First-principles data

When a full inhibitor layer of aniline (bound by aniline + F* → C6H6N* + HF) on amorphous SiO2 bearing 4.1 fluorine atoms per square nanometer (1.45 nm² surface unit cell, packing density 3.4 molecules/nm²) is calculated with rev-vdW-DF2//r2SCAN+rVV10 (remark: r2SCAN+rVV10 missed its lab check on layers' densities and losses; one patch of a glass that a learned potential made; the full layer is unfavourable at 200 °C and 100 Pa; the slab has a lower form; this layer may not form), the mean reaction energy per molecule is 0.47 eV and the reaction energy of putting back the most weakly held molecule is 0.46 eV.

When a full inhibitor layer of butanal (bound by butanal → C4H7O* + ½ H2) on bare Mo(110) slab (1.54 nm² surface unit cell, packing density 5.9 molecules/nm²) is calculated with r2SCAN+rVV10 (remark: this method missed its lab check on layers' densities and losses), the mean reaction energy per molecule is -1.63 eV and the reaction energy of putting back the most weakly held molecule is -0.60 eV.

We ran r2SCAN+rVV10 on a full inhibitor layer of (tert-butyl)(dimethylamino)dimethylsilane (bound by SiMe2(tBu)(NMe2) + H* → SiC6H15* + C2H7N) on amorphous Al2O3 with 7.2 OH per nm² (1.11 nm² cell, 1.8 molecules per nm²) (remark: this method missed its lab check on layers' densities and losses; one patch of a glass that a learned potential made; the slab has a lower form; this layer may not form) and found that its mean reaction energy per molecule is -1.26 eV and its reaction energy of putting back the most weakly held molecule is -1.22 eV.

When a full inhibitor layer of hexanethiol (bound by HexSH → C6H13S* + ½ H2) on bare W(110) slab (1.48 nm² surface unit cell, packing density 6.1 molecules/nm²) is calculated with rev-vdW-DF2//r2SCAN+rVV10 (remark: r2SCAN+rVV10 missed its lab check on layers' densities and losses), the mean reaction energy per molecule is -2.52 eV and the reaction energy of putting back the most weakly held molecule is -2.43 eV.

When a full inhibitor layer of FC6H4NH2 (bound by FC6H4NH2 → C6H5NF* + ½ H2) on bare Cu(111) slab (1.48 nm² surface unit cell, packing density 5.4 molecules/nm²) is calculated with RPBE//r2SCAN+rVV10 (remark: r2SCAN+rVV10 missed its lab check on layers' densities and losses; the full layer is unfavourable at 200 °C and 100 Pa), the mean reaction energy per molecule is 1.55 eV and the reaction energy of putting back the most weakly held molecule is 2.85 eV.

We ran optB88-vdW//r2SCAN+rVV10 on a full inhibitor layer of hexanethiol (bound by HexSH → C6H13S* + H*, opening a bond of the surface) on amorphous Si3N4 with 4.3 NH2 and 4.3 NH per nm² (1.16 nm² cell, 2.6 molecules per nm²) (remark: r2SCAN+rVV10 missed its lab check on layers' densities and losses; one patch of a glass that a learned potential made; sensitive to the site; the slab has a lower form; this layer may not form) and found that its mean reaction energy per molecule is -1.26 eV and its reaction energy of putting back the most weakly held molecule is -0.84 eV.

We ran rev-vdW-DF2//r2SCAN+rVV10 on a full inhibitor layer of aniline (bound by aniline → C6H6N* + H*) on clean amorphous HfO2 (1.19 nm² surface unit cell, packing density 1.7 molecules/nm²) (remark: r2SCAN+rVV10 missed its lab check on layers' densities and losses; one patch of a glass that a learned potential made) and found that its mean reaction energy per molecule is -1.76 eV and its reaction energy of putting back the most weakly held molecule is -2.15 eV.

When a full inhibitor layer of pyridine (bound by pyridine → C5H4N* + ½ H2) on clean (100) surface of TiN (1.78 nm² surface unit cell, packing density 4.5 molecules/nm²) is calculated with rev-vdW-DF2//r2SCAN+rVV10 (remark: r2SCAN+rVV10 missed its lab check on layers' densities and losses; its electronic state is in doubt), the mean reaction energy per molecule is -0.62 eV and the reaction energy of putting back the most weakly held molecule is -0.32 eV.

We ran r2SCAN+rVV10 on a full inhibitor layer of (3-aminopropyl)triethoxysilane (bound by APTES → SiC9H22NO3* + ½ H2) on bare Ru(0001) (1.57 nm² cell, 1.3 molecules per nm²) (remark: this method missed its lab check on layers' densities and losses) and found that its mean reaction energy per molecule is -2.60 eV and its reaction energy of putting back the most weakly held molecule is -2.25 eV.